Ga3InSe3S [P3m1], Cd_In, under +2% of biaxial strain in the (0001) plane (on the ordered crystal's own axes), 1 in 4
functional: r2SCAN+rVV10
remark: doubtful: it includes the strain energy of another functional's geometry
energy of substitution: 1.1 eV

Mo2WTaSi8 [Pmmm], In_Si (next to 4 Mo, 5 Si and 1 Ta), 6.25% In
functional: r2SCAN
cell length a: 3.230 Å
b-axis length: 6.526 Å
cell parameter along the c axis: 8.008 Å
average distance from the dopant site to its 10 nearest neighbors: 2.729 Å
change in cell volume per atom: 2.920 %

MgGePAs [R3m], (11-20) surface, 6.0 Å film
functional: PET-OMat-S (machine-learned potential)
surface energy: 0.4 J/m^2

Ir3Li [Imm2], (100) surface, 8.0 Å film
functional: optB88-vdW
average DOS within approximately ±0.2 eV of the Fermi level: 0.858 states/eV per atom

BiAs7 [R3m]
functional: PBEsol+D3(BJ)
remark: doubtful
average DOS within approximately ±0.4 eV of the Fermi level: 0.163 states/eV per atom

WNbS2Se2 [P-6m2]
functional: PBE+D3(BJ)
cell length a: 3.291 Å
cell parameter along the c axis: 12.30 Å
mass per unit volume: 7.182 g/cm3
⟨dNN⟩: 2.501 Å
mean interatomic distance between niobium and its 6 nearest neighbouring atoms: 2.465 Å

cobalt disilicide, (111) film, about 12 Å thick, with Ti for the outermost Si
functional: revPBE
WF: 2.9 eV

body-centered tetragonal indium, (101) surface, 12.9 Å film
functional: PBEsol
remark: doubtful
⟨dNN⟩: 3.163 Å

Bi2ZnO6 [P42/mnm], (001) surface, 5.0 Å film
functional: PBE
VBM depth below vacuum: 6.7 eV

In2GaAl3N6 [P31m], Zn substituting for In, 1 in 6
functional: PBE
energy of substitution: 0.9 eV

PdPtAs4 [P21/c]
functional: PBEsol
average DOS within approximately ±0.4 eV of the Fermi level: 0.146 states/eV per atom
formation energy referenced to the Pa-3 phases of PtAs2 and PdAs2: 0.969 meV atom⁻¹

ZnMg3Cd8Pt2Pd2 [Fmm2]
functional: PBE
E_form: -0.2 eV atom⁻¹

C40 chromium disilicide [P6222], neutral Si_Cr, 27-atom cell
functional: PBEsol
mean outward relaxation of the nearest neighbours around the defect: 0.027 Å
largest displacement of a host atom: 0.200 Å

WTaS3Se [P3m1]
functional: rev-vdW-DF2
average DOS within approximately ±0.4 eV of the Fermi level: 0.344 states/eV per atom

stannic oxide [P3221], neutral V_O, 27-atom cell, Sn-rich
functional: r2SCAN
defect formation energy: 0.2 eV

SrLi4Se2I2 [P4/mmm], neutral V_I (4-fold site), 36-atom cell
functional: mBJ
total spin magnetic moment of the cell: 1 μB
maximum atom-resolved spin moment: 0.023 μB

TiSi3C4 [P3m1], (11-20) surface, 6.3 Å film
functional: LDA
E_vac − E_CBM: 4.1 eV

Cu3YBa2O8 [P4/mmm]
functional: PBEsol
average DOS within approximately ±0.4 eV of the Fermi level: 0.519 states/eV per atom

tantalum iridium telluride, Nb_Ta in a sheet, 16.7% Nb
functional: r2SCAN
VBM depth below vacuum: 4.6 eV

NbTa2TiC4 [R3m]
functional: PBE
cell length a: 3.146 Å
cell parameter along the c axis: 30.76 Å

Be2Al3GaO8 [Pm], Ge substituting for Al (site 2 of 3), 1 in 9
functional: r2SCAN+D3(BJ)-ATM
remark: doubtful: it includes the strain energy of another functional's geometry
energy of substitution: 6.4 eV

Sb2SSeTe [R3m], sheet, 3 layers
functional: PBE+D3(BJ)
remark: doubtful
E_vac − E_CBM: 4.5 eV

aluminium fluoride [Pm-3m], neutral Li_i, 32-atom cell, F-rich
functional: r2SCAN
defect formation energy: 2.8 eV

HgPbTe2 [R3m], sheet, 1 layer
functional: SCAN
remark: doubtful: it includes the strain energy of another functional's geometry
E_form: -0.1 eV atom⁻¹

TiZrS3Se [P3m1], As_S (site 3 of 3), 1 in 12
functional: PBE+D3(BJ)
remark: doubtful
total spin magnetic moment of the cell: 0.290 μB
maximum atom-resolved spin moment: 0.031 μB

Ni2CuSn [Amm2], Pb substituting for Sn (site 1 of 2), 1 in 8
functional: PBEsol
average DOS within approximately ±0.4 eV of the Fermi level: 0.626 states/eV per atom

Zn4HgSe3Te2 [R3m]
functional: Stillinger-Weber (force field)
isotropic shear modulus μ (Hill approximation): 25.36 GPa
VRH-averaged elastic modulus E: 67.63 GPa
C11: 114.9 GPa
C12: 55.66 GPa
C13: 44.56 GPa
C33: 94.31 GPa

In4Ga2TeSe5 [Cm]
functional: r2SCAN+rVV10
remark: doubtful: it includes the strain energy of another functional's geometry
E_form: -0.6 eV atom⁻¹

InGa3Se4 [P3m1], neutral In vacancy, 32-atom cell
functional: LDA
remark: doubtful: the moment doesn't fit the electron count, so bands are partly filled on this k-mesh
total spin magnetic moment of the cell: 0.559 μB
maximum atom-resolved spin moment: 0.112 μB

chalcopyrite copper indium diselenide, (110) surface, 4.1 Å film
functional: PBEsol
surface energy: 0.4 J/m^2

Ge5SiAsP5 [Cm], sheet, 1 layer
functional: r2SCAN+D3(BJ)
cleavage energy Ecl: 0.3 J/m^2

VScS2Se2 [P3m1], neutral S_Se (next to 3 Sc), 24-atom cell
functional: LDA
average DOS within approximately ±0.4 eV of the Fermi level: 0.568 states/eV per atom
degree of spin polarisation around EF: -9.39 %
total spin magnetic moment of the cell: 3.351 μB
maximum atom-resolved spin moment: 1.017 μB